bixbyite In2O3 (space group Ia-3), N on O's site next to N on O's site, charge +3, spin 1/2, about C1 symmetry, nucleus: In with 5 O at 2.08 to 2.17 Å, 2.75 Å from the atom with the most spin by r2SCAN on HSE06 geometries → ¹¹⁵In nuclear quadrupole coupling constant 218 MHz, ∫(ρ↑ − ρ↓) dV over the atom's Voronoi cell 0.006 electrons